{"compound": "Cu2 Fe1 Pd4 Pt2", "space_group": "Imm2", "method": "OFR2", "remark": "doubtful: it includes the strain energy of another functional's geometry", "formation energy from the elements [eV atom⁻¹]": -0.11}